Calculated properties

CoFe6 in R-3, #148 / MACE-MPA-0 (machine-learned potential) / E_form: 0.0 eV/atom
Ga4Ni2Ca3 in C2/m, #12 / DFT-LDA / D(E) averaged from about 0.2 eV below to about 0.2 eV above EF: 0.565 states/eV per atom
Ti2Ba3O6 in I4/mmm, #139, neutral titanium vacancy, relative to the pure elements, supercell of 44 atoms / GGA-PBEsol / energy of formation: 2.1 eV
Rh2Mo in Pnma, #62 / HSEsol / D(E) averaged from about 0.4 eV below to about 0.4 eV above EF: 0.469 states/eV per atom
Cu2ScYTe4 in P2/m, #10 / PBE0 / calculated maximum gap around the Fermi energy: 1.436 eV / calculated energy of the lowest unoccupied state relative to the highest occupied state: 1.436 eV
Zn3Hg2S2Te3 in Imm2, #44 / r²SCAN / E_form: -0.5 eV/atom
PtMn5C2 in Immm, #71 / r²SCAN / density ρ: 8.901 g/cm^3 / average nearest-neighbor distance: 2.182 Å / cell parameter a: 3.000 Å / b: 5.328 Å / cell parameter along the c axis: 11.53 Å / average bond length from Mn to its 2 closest atoms: 2.128 Å
Mg4Ag3Sn in R-3m / r2SCAN+D3(BJ) / D(E) averaged from about 0.4 eV below to about 0.4 eV above EF: 0.260 states/eV per atom
TiSc4N4 in I4/m, #87, (100) surface plane, 7.0 Å slab / r²SCAN / surface energy σ: 1.9 J m-2
Sn3GeSSe7 in Cm, sheet, 2 layers / rVV10 / calculated minimum vertical band gap: 0.334 eV
beta-SrHN, (010) surface plane, 5.8 Å slab / GGA-PBEsol / electron affinity χ: 2.0 eV
CuNi5 in P-6m2, #187, (11-20) surface plane, 6.1 Å slab / r²SCAN / total magnetic moment per atom: 0.6 μB/atom
Au3Ge2 in P-1, #2 / GGA-PBEsol / calculated Eg: 0.0 eV
orthorhombic GeS in Pnma, #62, substitutional antimony impurity at the germanium site, 1 out of 16 / rVV10 (remark: doubtful) / substitution energy E_sub: 0.9 eV
Mg2SeIBr in C2/m / SCAN (remark: doubtful) / average electron effective mass: 0.41 m_e
Hf4S7Se in Cm, #8 / rev-vdW-DF2 (remark: doubtful: it includes the strain energy of another functional's geometry) / E_form: -1.8 eV/atom